First-principles data

Fe(OH)2 (space group P-3m1), compare: mixture; RPBE; RPBE formation energy -0.790 eV per atom; maximum atomic moment m_max at the RPBE level 3.49 μB [experiment: formation enthalpy = -569 kJ/mol (298 K, precipitate)]